Simulation summary

Task: estimate the RPBE//rev-vdW-DF2 result for an adlayer of CO on Al-terminated NiAl(100) (1.0 nm² cell) (remark: not checked against measurements; lies above a mixture of thinner and denser layers in rev-vdW-DF2).
Answer: E_ads per adsorbate at 6.0 nm⁻² (average, negative = bound) -0.55 eV and E_ads per adsorbate at 8.0 nm⁻² (average, negative = bound) -0.36 eV

Q: What does rev-vdW-DF2 give for NO adlayer on the Al-terminated Ni2Al3 (10-11) facet (lateral cell area: 1.21 nm²) (remark: not checked against measurements)?
A: The E_ads per adsorbate at 0.8 nm⁻² (average, negative = bound) is -4.19 eV, the E_ads per adsorbate at 4.1 nm⁻² (average, negative = bound) is -4.11 eV and the E_ads per adsorbate at 9.1 nm⁻² (average, negative = bound) is -3.66 eV.

Task: estimate the rev-vdW-DF2 result for an adlayer of vtms on Al/Cu-terminated η2-CuAl(001) (axes b < c < a) (1.23 nm² cell, vtms: vinyltrimethylsilane, SiC5H12) (remark: not checked against measurements).
Answer: E_ads per adsorbate at 0.8 nm⁻² (average, negative = bound) -1.67 eV, E_ads per adsorbate at 1.6 nm⁻² (average, negative = bound) -1.68 eV, E_ads per adsorbate at 2.4 nm⁻² (average, negative = bound) -1.58 eV and E_ads per adsorbate at 3.2 nm⁻² (average, negative = bound) -1.20 eV

Q: What does r2SCAN+rVV10//rev-vdW-DF2 give for AlCl adsorbed on Rh(100) (lateral cell area: 1.16 nm²) (remark: not checked against measurements; a forced packing, past saturation)?
A: The E_ads per adsorbate at 13.8 nm⁻² (average, negative = bound) is -3.26 eV.

Q: What does RPBE//rev-vdW-DF2 give for NH3 adsorbed on Ir(100) (lateral cell area: 1.19 nm²)?
A: The E_ads per adsorbate at 0.8 nm⁻² (average, negative = bound) is -0.86 eV, the E_ads per adsorbate at 3.4 nm⁻² (average, negative = bound) is -0.62 eV, the E_ads per adsorbate at 5.0 nm⁻² (average, negative = bound) is -0.39 eV and the E_ads per adsorbate at 6.7 nm⁻² (average, negative = bound) is -0.19 eV.

Task: estimate the RPBE//rev-vdW-DF2 result for an adlayer of dmbd on Al/Ru-terminated RuAl(110) (1.77 nm² cell, dmbd: 2,3-dimethylbutadiene) (remark: not checked against measurements; at best metastable in rev-vdW-DF2; a forced packing, past saturation).
Answer: E_ads per adsorbate at 4.5 nm⁻² (average, negative = bound) 1.73 eV